DFT results

compound, space group, system, functional, result, lab value
In2Al4P3Sb3, "P3m1, trigonal", at the lattice parameters of In2Ga4P3Sb3, TPSS, theoretical direct band gap 0.552 eV, -
Rb2AlH5, P4/mmm, -, HSE06, atomic volume 17.4 Å^3/atom, -
Ta3VNb2Ru2, "Fmmm, orthorhombic", -, r2SCAN, average DOS within approximately ±0.4 eV of the Fermi level 0.572 states/eV per atom; maximum zone-centre vibrational frequency of the computational cell 274.5 cm-1; ΔH_mix relative to Ta2NbRu (P4/mmm) and V2NbRu (P4/mmm) 29.09 meV atom⁻¹, -
YZrSnC, P-3m1, on the lattice of ScZrSnC, PBEsol, phonon-limited resistivity along the c axis at room temperature 204.6 μΩ·cm, -
vanadium monoboride (VB), "Pnma, orthorhombic", -, RPA@r²SCAN, E_f -0.84 eV atom⁻¹, VB (Cmcm): formation enthalpy = -138.49 kJ/mol (298 K)
ordered Cd0.25Hg0.75Se, "P-43m, cubic", -, OFR2, E_f -0.33 eV atom⁻¹, -
MgCu2GeTe4, "I-42m, tetragonal", -, HSE06, theoretical band gap 0.86 eV, -
Ba2ZrFeO6, "Fm-3m, cubic", -, HSE06, lowest optical-branch frequency at the BZ center (negative for an imaginary mode) -432.5 cm-1, -
PbCdSn2Se4, P2/m, -0.8% biaxial strain in the (001) plane, HSE06, theoretical band gap 0.00 eV, -
PbGe2, "P-3m1, trigonal", -, r2SCAN, E_f 0.19 eV atom⁻¹, -
Sc2SeS, R3m, -, HISS, atomic volume 18.7 Å^3/atom, -
NbMoN2, "Pnnm, orthorhombic", -, PET-MAD-S 1.6 (machine-learned potential), atomic volume 10.4 Å^3/atom, -
YSc3InN5, "Imm2, orthorhombic", -, PET-OMAD-S (machine-learned potential), bulk modulus B0 185 GPa, -
Pt6GaSb, "Fm-3m, cubic", -, PBEsol, atomic volume 15.5 Å^3/atom, -
CaPd2AsP3, "Imm2, orthorhombic", -, PBEsol, isotropic shear modulus μ (Hill approximation) 20.44 GPa; polycrystalline Young's modulus (Hill) 57.37 GPa; maximum zone-centre vibrational frequency of the computational cell 508.5 cm-1; Poisson's ratio νH in the Hill approximation 0.403; longitudinal wave speed cL in a polycrystal 4.959 km/s; vt (polycrystal) 1.997 km/s, -
diindium trisulfide (In2S3), "Fddd, orthorhombic", -, HISS, theoretical direct band gap 2.314 eV, "In2S3 (β, I41/amd): smallest direct gap = 2.03 eV (300 K, optical)"